First-principles data

## BiLi in P4/mmm, no. 123, external pressure of 1 GPa
PBEsol results
mean Fermi velocity ⟨v<sub>F</sub>⟩: 14.09 10⁵ m/s